DFT results

| Crystal | Case | Method | Remark | log k (base 10, k in s⁻¹) for the surface reaction from the adsorbed state at 250 °C |
|---|---|---|---|---|
| amorphous SiO2 with 4.1 OH per 100 Å² of surface | reaction O-[C4H12NSi]* + Ru(acac)3 → O-Ru(acac)2* + [C4H12NSi]acac (Ru(acac)3 = tris(acetylacetonato)ruthenium) at a full inhibitor layer of bis(dimethylamino)dimethylsilane (bound by SiMe2(NMe2)2 + H* → SiC4H12N* + C2H7N; 2.1 per nm²), lateral cell area 1.45 nm², under 10 Pa of gas | transition-state theory on HSE06-D3(BJ)//r²SCAN+rVV10 | not checked against measurements; a higher saddle may lie on the way; crowded by its periodic images; one patch of a glass that a learned potential made; the slab has a lower form; with estimated vibrations | -26.9 |